We ran ωB97X-D3(BJ) on an intermediate of the gas-phase insertion HfF4 + SiCl2 → Hf(SiCl2F)F3 (singlet, with both the old and the new bonds) and found that its length of the Hf–F bond that is cleaved in the reaction is 2.28 Å, its bond order (Mayer) of the Hf–F bond broken on going from reactants to products is 0.27, its Hf–Si separation for the bond created by the reaction is 3.13 Å, its MBO of the Hf–Si bond that forms in the reaction is 0.03, its Si–F separation for the bond created by the reaction is 1.74 Å and its MBO of the Si–F bond that forms in the reaction is 0.78.
When the pre-reaction complex for the gas-phase abstraction reaction HfF4 + SiH3 → HfF3 + SiH3F (doublet state) is calculated with ωB97X-D3(BJ), the length of the Hf–F bond that is cleaved in the reaction is 1.92 Å, the bond order (Mayer) of the Hf–F bond broken on going from reactants to products is 0.95, the Si–F separation for the bond created by the reaction is 3.27 Å and the MBO of the Si–F bond that forms in the reaction is 0.00.